WNb [Pm-3m], at 4 GPa by PET-OMat-S (machine-learned potential) -> bulk modulus 244 GPa